| Formula | Symmetry | Method | Remark | Volume [Å³ per atom] |
|---|---|---|---|---|
| Ti2Zr | I4/mmm | EAM (force field) | doubtful: it relaxed to a cell whose proportions differ from the given one's by over 8% | 19 |